formula & space group & case & method & remark & result \\
\hline
adsorbed CH$_{3}$CHCH$_{2}$N(CH$_{3}$)CH$_{3}$ on Ni/Si-terminated NiSi(111) & - & - & RPBE//rev-vdW-DF2 & the same calculation in rev-vdW-DF2 missed its lab check & formation energy taking CH$_{4}$(g), NH$_{3}$(g) and H$_{2}$(g) as reference states 4.72 eV \\
SiMe3(OMe) adsorbed on α-quartz SiO2(0001) with 9.7 geminal silanols per nm² & - & coverage 0.70 per nm², intact & r2SCAN+rVV10 & this method missed its lab check & adsorbate binding energy E$_{b}$ (more negative = stronger binding) -0.67 eV \\
silicon & Fd-3m, cubic & glide on (111) with slip vector 1/6[11-2], in the glide set, under 2% tensile biaxial strain in the plane & DFT (r2SCAN) & not checked against measurements & unstable stacking fault energy γ$_{usf}$ with relaxation only normal to the slip plane 1801 mJ/m²; fractional slip displacement at the energy maximum, relaxed only along the plane normal 0.5; ideal shear strength (atoms relaxed only normal to the slip plane) 26.54 GPa; γ-surface energy at the full slip vector, atoms relaxed only perpendicular to the slip plane 80.8 mJ/m² \\
m-hafnia & - & P$_{\mathrm{O}}$, charge 0, spin 1/2, on the O site with 3 Hf at a mean 2.08 Å, about C1 symmetry, nucleus: O with 3 Hf at 2.06 to 2.17 Å, 2.59 Å from the atom with the most spin & PBEsol on HSE06 geometries & this charge is never the stable one & ¹⁷O isotropic hyperfine coupling constant -11.2 MHz; oxygen-17 anisotropic hyperfine constant b, defined by A∥ = a + 2b -6.30 MHz; ∫(ρ↑ − ρ↓) dV over the atom's Voronoi cell 0.041 electrons \\
gaseous ZrCpF & - & name: (cyclopentadienyl)fluorozirconium & B2GP-PLYP-D3(BJ)//ωB97X-D3(BJ) & not checked against measurements; a ground state's spin is unsure & EA_ad 0.48 eV; anion vertical detachment energy 0.51 eV \\
zinc-blende gallium(III) phosphide & - & Ge$_{\mathrm{Ga}}$, charge +1, no free-carrier scattering, 1e20 defects/cm³ & r2SCAN + T-matrix and Boltzmann transport & this method missed its lab check on dopants that give free carriers; the defect's scattering is probably a little low & lattice thermal conductivity at 300 K with defect scattering from force-constant changes only 95.1 W m⁻¹ K⁻¹ \\
amorphous phase of InGaZnO$_{4}$ (270 K/ps quench) & - & O atom (neighbours In at 2.09 Å (which has 3 O), In at 2.20 Å (5 O), In at 2.30 Å (6 O); 3.23 Å from the defect) at an O vacancy (charge 0; the missing O was bonded to 3 In and 1 Ga; nearest metals In at 1.5 Å, In at 2.1 Å, In at 2.4 Å, Ga at 2.8 Å and In at 3.7 Å) & HSE06 ΔSCF on r2SCAN geometries & not checked against measurements; a learned potential made the glass & O 1s chemical shift in binding energy, referenced to the average of all O sites in the defect-free film -0.90 eV \\
RuAl & Pm-3m & Sb on Al's site & LAK + defect scattering theory & not checked against measurements & dilute-limit defect resistivity per at.% 0.451 μΩ cm per at.% \\
NaCl-type Al$_{0.75}$Sc$_{0.25}$N with Y substituting 12.5% of the cations & - & stress-free, one quasi-random Al30Sc12Y6N48 cell & DFT-PBEsol & the same calculation in r2SCAN+rVV10 missed its lab check & energy difference from the wurtzite phase, E − E$_{wurtzite}$ 102.1 meV per formula unit \\
polar orthorhombic (Pca21) HfO$_{2}$ with Nb on 3.12% of the cation sites and N on 1.56% of the anion sites & - & stress-free, one quasi-random Hf31NbO63N cell, uniform polarization reversal with the polar and spacer layers swapping roles & DFT (r2SCAN) & not checked against measurements; another path to the same state is lower & polarisation switching barrier 60.0 meV per formula unit \\
the gas-phase dissociation Ga(MeCp)Me → GaMe + MeCp & - & - & PBE0-D3(BJ)//ωB97X-D3(BJ) & not checked against measurements & bond dissociation energy at 0 K 1.22 eV \\
SiH⁻ + NH$_{2}$ dissociation channel of gas-phase SiH(NH$_{2}$)⁻ & - & - & ωB97M-V//ωB97X-D3(BJ) & not checked against measurements; more diffuse functions might bind the anion more; the ion is at best metastable & dissociation energy at 0 K 3.29 eV \\
ferroelectric lithium tantalate & - & Mo$_{\mathrm{Li}}$ & hybrid DFT (HSE06) & - & PL FWHM (300 K, electron capture, initial charge +4) 0.74 eV \\
clean TiN(100) surface & - & bis(ethylcyclopentadienyl)ruthenium adsorbed on a full inhibitor layer of acetylacetone (enol) (bound by Hacac → C5H7O2* + ½ H2; 3.4 per nm²), 1.78 nm² cell, gas at 10 Pa & transition-state theory on r2SCAN+rVV10 & not checked against measurements; its electronic state is in doubt; with estimated vibrations & lg θ$_{eq}$ for molecular adsorption at 250 °C, with no reactions considered -9.3 \\
amorphous indium gallium oxide with an atomic In:Ga ratio of 2:1 & - & O atom (bonded to 3 In at 2.08 to 2.12 Å), defect-free, quenched sample 1 & HSE06 on r2SCAN geometries & such values missed their lab check; a learned potential made the glass & electric quadrupole coupling constant C_Q of the O-17 nucleus 4.79 MHz \\
free-standing ZrO$_{2}$ slab (parent phase: non-polar orthorhombic Pbcn, orientation: (110), cation layers: 2) & - & indexed on a 5.0 × 5.6 × 5.2 Å cell, bare, held to its symmetry & HSE06 on r2SCAN+rVV10 geometries & not checked against measurements & total energy of the corresponding bulk phase relative to the bulk m-phase (P21/c) 112.1 meV per cation \\
otherwise Cl-covered Ge(001)-2×1 & - & reaction SiH2Cl2(g) → SiH2Cl* + Cl* (dissociative adsorption) at the two atoms of one dimer (bare Ge and bare Ge), 2.56 nm² cell & HSE06-D3(BJ)//r2SCAN+rVV10 & not checked against measurements & adsorption energy of the reactant before it reacts (negative values mean binding) -0.84 eV; energy of reaction, from isolated reactants to product -1.58 eV \\
MoH(cyclo[CCHCHCHCH])(CO)3 adsorbed on Mo(110) & - & - & optB88-vdW//rev-vdW-DF2 & the same calculation in rev-vdW-DF2 missed its lab check; some starts fell apart, so it may be short-lived & formation energy relative to Mo(s), CH$_{4}$(g), H$_{2}$O(g) and H$_{2}$(g) 6.55 eV \\
amorphous SiO$_{2}$ (OH/Si = 1/6, modeled as Si$_{36}$O$_{75}$H$_{6}$) & - & reaction Si-O + HF → Si-F + H-O of one molecule with one Si-O bond, at one 1.64 Å bond picked for a low transition state, with the attacked Si bonded to 4 O, and the leaving O to 2 Si at an angle of 120° to the bond & r2SCAN+rVV10 & this method missed its lab check on reaction energies; the glass is a bond-switching model; counted from a lower form of the glass & reaction free energy (25 °C, 1 bar of each gas) -0.19 eV; reaction free energy (400 °C, 1 bar of each gas) 0.35 eV; reaction free energy (900 °C, 1 bar of each gas) 1.04 eV \\
gas-phase reaction POCl3 → PCl3 + O & - & - & a collision-limit estimate on PBE0-D3(BJ) & not checked against measurements & log₁₀ of the upper-bound high-pressure-limit rate coefficient in s⁻¹ at 200 °C -37.8; log₁₀ of the upper-bound high-pressure-limit rate coefficient in s⁻¹ at 300 °C -28.1; log₁₀ of the upper-bound high-pressure-limit rate coefficient in s⁻¹ at 400 °C -21.3 \\
amorphous phase of In-Ga-Zn-O with 1:3:2 cation stoichiometry & - & Zn atom (bonded to 4 O; 2.67 Å from the defect) at interstitial H (charge +1; as a hydroxyl; nearest metals Zn at 2.4 Å, In at 2.4 Å, Zn at 2.5 Å, Zn at 2.7 Å and Zn at 2.7 Å) & DFT (r2SCAN) & such values missed their lab check; a learned potential made the glass & C_Q(⁶⁷Zn) -20.5 MHz; EFG asymmetry parameter η 0.29 \\
wurtzite gallium(III) nitride & - & Mo$_{\mathrm{Ga}}$, charge +3, no free-carrier scattering, averaged over directions & HSE06 (partly with r2SCAN force constants) + T-matrix and Boltzmann transport & the same calculation in r2SCAN missed its lab check on dopants that give free carriers; the defect's scattering is probably a little low; from a small supercell, whose images affect the defect strongly & lattice thermal conductivity at 300 K for a defect concentration of 1 × 10¹⁷ cm⁻³ 238 W m⁻¹ K⁻¹; lattice thermal conductivity at 300 K for a defect concentration of 1 × 10¹⁸ cm⁻³ 233 W m⁻¹ K⁻¹; κ$_{L}$ at 300 K with 1 × 10¹⁹ defects/cm³ 203 W m⁻¹ K⁻¹; κ$_{ph}$ (T = 300 K, N$_{def}$ = 1 × 10²⁰ cm⁻³) 124 W m⁻¹ K⁻¹; lattice thermal conductivity at 300 K for a defect concentration of 1 × 10²¹ cm⁻³ 52.4 W m⁻¹ K⁻¹ \\
gas-phase reaction GeMe2(OMe)2 → GeMe(OMe)2 + Me & - & - & ωB97M(2)//PBE0-D3(BJ) & - & DH_298 (bond dissociation enthalpy) 345.3 kJ/mol \\
glassy In$_{2}$O$_{3}$ & - & O atom (bonded to 4 In; 3.93 Å from the defect) at interstitial H (charge -1; as a hydroxyl; nearest metals In at 2.6 Å, In at 2.7 Å, In at 2.7 Å, In at 3.2 Å and In at 3.2 Å) & DFT (r2SCAN) & such values missed their lab check; a learned potential made the glass; it may ionize in a larger cell; metals trap two of the electrons, and in HSE06 such forms are almost never as stable as charge +1; includes a lasting rearrangement of the glass & electric quadrupole coupling constant C_Q of the O-17 nucleus 2.23 MHz; EFG asymmetry parameter η 0.40 \\
amorphous In-Ga-Zn oxide (In:Ga:Zn = 2:1:2) & - & O atom (bonded to 1 In and 3 Zn; 3.07 Å from the defect) at an O vacancy holding one H (charge -1; as H on metal; the missing O was bonded to 1 In, 1 Ga and 2 Zn; nearest metals Ga at 1.5 Å, In at 1.9 Å, Zn at 2.2 Å, In at 3.0 Å and In at 3.6 Å) & HSE06 on r2SCAN geometries & such values missed their lab check; a learned potential made the glass; metals trap two of the electrons, and in HSE06 such forms are almost never as stable as charge +1 & electric quadrupole coupling constant C_Q of the O-17 nucleus -1.66 MHz \\
amorphous Si2N2O with 1.7 NH2, 3.4 OH and 3.4 NH per nm² & - & reaction NH2* + H2O2 → OOH* + NH3 (surface group's replacement), 1.18 nm² cell & r2SCAN+rVV10 & its edge-sharing tetrahedra may be unusually reactive; one patch of a glass that a learned potential made & zero-point energy correction to the reaction energy from the separated reactants to the separated products -0.02 eV \\
epsilon-Au$_{3}$In & - & r2SCAN structure, axes a < c < b & r2SCAN + SOC & - & ρ₀λ product along a (constant mean free path approximation) 8.68 ×10⁻¹⁶ Ω m²; b-axis ρ₀λ figure of merit in the constant-mean-free-path approximation 10.0 ×10⁻¹⁶ Ω m²; resistivity–mean free path product for transport along c, constant-λ approximation 11.2 ×10⁻¹⁶ Ω m²; ρ×λ figure of merit (constant mean free path, from the isotropic average of the conductivity tensor) 9.85 ×10⁻¹⁶ Ω m² \\
the reaction CHCHC(O)CHC* → CCHC(O)CHC* + H* on Ru(0001) & - & - & harmonic transition-state theory on optB88-vdW//rev-vdW-DF2 & the same calculation in rev-vdW-DF2 missed its lab check on barriers & log10 of the forward rate constant in s⁻¹ at 200 °C 10.9; log10 of the forward rate constant in s⁻¹ at 300 °C 11.3; log10 of the forward rate constant in s⁻¹ at 400 °C 11.6; log10 of the reverse reaction rate per site in s⁻¹ at unit coverages and 300 °C 8.4 \\
gas-phase reaction Zr(NMe2)(OMe)3 → ZrH(OMe)3 + MeN=CH2 & - & - & ωB97M-V//PBE0-D3(BJ) & not checked against measurements & reaction enthalpy at 298 K 182.5 kJ/mol; reaction free energy at 298 K and 1 bar 136 kJ/mol; reaction free energy at 500 K and 1 bar 102 kJ/mol; reaction free energy at 700 K and 1 bar 68 kJ/mol \\
Na at an Ta site in a-Ta$_{75}$Si$_{25}$ & - & mean over sites & PBEsol on r2SCAN geometries & not checked against measurements; a learned potential made the glass; only 1 site gave a value; sites were chosen for an easy hop of the host's atom & E$_{bind}$ to an adjacent Ta vacancy (> 0 for attraction) 0.46 eV; migration energy for exchange with a neighbouring Ta vacancy 0.14 eV; ΔE$_{a}$ vs Ta self-diffusion, vacancy hop (barrier difference − binding) -1.08 eV \\
t-phase ZrO$_{2}$ (P42/nmc) with 6.25% Al (cation-site basis) and 1.56% compensating O vacancies (O-site basis) & - & clamped to the polar phase's (111) plane at +2% biaxial strain, in its own lowest orientation, one quasi-random Zr30Al2O63 cell & r2SCAN+rVV10 & not checked against measurements; the tetragonal cell is distorted, and is tetragonal only on average & calculated E$_{gap}$ (counting any defect levels) 4.31 eV \\
hcp Zn & P63/mmc & r2SCAN structure & PBEsol + Boltzmann transport with a constant mean free path & not checked against measurements & transverse orbital magnetoresistance Δρ/ρ at Bλ = 100 T nm (averaged over three axes) 1.7 %; transverse orbital magnetoresistance Δρ/ρ at Bλ = 1000 T nm (averaged over three axes) 33 %; longitudinal orbital magnetoresistance Δρ/ρ at Bℓ = 100 T nm, averaged over three axes 0.46 %; longitudinal orbital magnetoresistance Δρ/ρ at Bℓ = 1000 T nm, averaged over three axes 12 % \\